First-principles data

At the r²SCAN level, rock salt barium oxide in Fm-3m, cubic shows a hydrogenic acceptor ionization energy EA of 24.1 meV, a hydrogenic donor binding energy of 3.66 meV, an orbit radius of a donor electron in the hydrogenic model of 33.5 Å and a static dielectric constant for point-charge screening of 59.6.